Simulation summary

| formula | case | functional | remark | thermodynamically stable charge state for all Fermi levels in the gap of amorphous In$_{3}$GaZn$_{2}$O$_{8}$ [e] |
|---|---|---|---|---|
| an In vacancy with added 2 H near the interface of amorphous HfO2 on amorphous In3GaZn2O8 | 3.2 Å into the amorphous In3GaZn2O8 from interface 1 | TASK | one site in one model; shallow levels aren't counted | -1 |
| substitutional tin (Sn_In) with additional hydrogen near the a-Al$_{2}$O$_{3}$/a-In$_{3}$GaZn$_{2}$O$_{8}$ heterointerface | 0.0 Å into the amorphous Al2O3 from interface 1 | HISS | one site in one model; shallow levels aren't counted | 2 |